Simulation summary

HISS + transition-state theory with r2SCAN prefactors run on V_O in amorphous In-Ga-Zn-O (In:Ga:Zn = 10:1:1 at. ratio), 177-atom cell, configuration 6 (remark: a learned potential made the glass; not checked against measurements; corrected for the glass's own relaxation) finished: activation energy for defect diffusion (charge +2, 100–400 °C) = 0.96 eV, Arrhenius pre-exponential of the diffusivity as log10(D0 in cm²/s), q = +2, T = 100–400 °C = -1.4